Hg5S4Cl2 in Cm / r2SCAN+rVV10 / mean atoms-in-molecules (AIM) basin volume for Hg 24.3 Å³ / mean atoms-in-molecules (AIM) basin volume for S 25.9 Å³ / mean atoms-in-molecules (AIM) basin volume for Cl 32.3 Å³
AuBa2S in Pmmn / r2SCAN+rVV10 / E_f -1.50 eV per atom
IrSe2 in Pnma / r2SCAN / CBM effective mass 0.94 m_e
LaIn2Sn2 in Cmcm / r2SCAN / R(450 nm) 70 % / R(550 nm) 71 % / R(633 nm) 74 % / R(650 nm) 75 %
La2PtSn2 in C2/m / r2SCAN / ε1 at 633 nm 5.0 / imaginary part of the dielectric function at 633 nm 19
Y7IrSe5 in Cmc21 / r2SCAN+rVV10 / theoretical E_gap 0.00 eV
RuI3Br in P2_1/m / r2SCAN+rVV10 / volume 32.0 Å³ per atom
CaRbSb in P4/nmm / r2SCAN+rVV10 / E_f -0.99 eV per atom
CrRbSe2 in R3m / r2SCAN / VB effective density of states at 300 K 2.4e+20 per cm³ / spacing between the uppermost valence band and the next one of like spin 0.00 eV / absolute energy difference between the majority- and minority-spin VBMs 0.12 eV
Pd4Te3Br4 in P-1 / r2SCAN+rVV10 / nearest-neighbour Pd–Br distance 2.52 Å / nearest-neighbour Pd–Te distance 2.53 Å
RhVTa2 in P4/mmm / r2SCAN / volume-normalised absorption cross-section of a small spherical particle in water over 400–700 nm 13 μm²/μm³ / volume-normalised absorption cross-section of a small spherical particle in water over 700–1350 nm 3.6 μm²/μm³
MgNa2Si5O12 clinopyroxene / r2SCAN / hole mass 23° off the bc-plane normal 5.8 m_e / mh* at 3° from [10−1] 19 m_e